DFT results

formula & symmetry & functional & result \\
\hline
MnMoO4 & I-4 & r²SCAN+U+rVV10 & asymmetry parameter η of the O EFG tensor 0.01; O quadrupolar coupling magnitude 2.27 MHz; highest-frequency O NQR line 0.680 MHz \\
VRb$_{2}$OF$_{5}$ & #107 & DFT-r2SCAN & energy separation between the two highest valence bands 0.00 eV \\